r²SCAN+rVV10 with HSE06 band edges predicts that antisite germanium on the selenium sublattice in Sc2GeSe4 in Fd-3m has a charge-state transition level (+1/0) referenced to the VBM of 0.08 eV, a charge-state transition level (+1/0) under the CBM of 1.17 eV, a charge-state transition level (0/-1) referenced to the VBM of 0.51 eV, a charge-state transition level (0/-1) under the CBM of 0.74 eV, a charge-state transition level (-1/-2) referenced to the VBM of 0.66 eV and a charge-state transition level (-1/-2) under the CBM of 0.59 eV. r²SCAN with HSE06 band edges gives vanadium on the zirconium site in Zr5Ti7O24 in Pc (at (0, 0.08, 0), Wyckoff 2a) (remark: further charges may be stable; Its formation energy is below zero at every Fermi level, so either the crystal takes up this defect in bulk, or a competing phase that would limit it isn't listed) a number of unpaired electrons per defect of charge +1 of 0.00, a number of unpaired electrons per defect of charge 0 of 1, a number of unpaired electrons per defect of charge -1 of 2 and a number of unpaired electrons per defect of charge -2 of 3. r2SCAN predicts that Sr2RhRuO6 (10-14) in R-3 (top layer 2 O, then Sr2RhRuO2) has an outward relaxation of surface O atoms relative to the slab center of -0.15 angstrom. r²SCAN+rVV10 with HSE06 band edges gives carbon on the phosphorus site in SrPTe3 in P21/c a number of unpaired electrons per defect of charge 0 of 1 and a number of unpaired electrons per defect of charge -1 of 0.00. r²SCAN+U predicts that NiFe(PO4)2 in R3 has a magnetic moment per atom of 0.0 μB/atom. r2SCAN gives Bi3O5 (010) in P-1 (top layer Bi, then Bi, O and 2 O, from the bulk band edges) a CBM depth below vacuum of 2.9 eV. r2SCAN gives the (10-1) surface of NbSb2 in C2/m (ending in Sb over Sb and Nb) an E_vac − EF of 4.8 eV. r²SCAN with HSE06 band edges predicts that interstitial Si in CaSiN2 in Pbca (in the growth that favours it most) has a formation energy (EF = Eg/2) of 5.37 eV.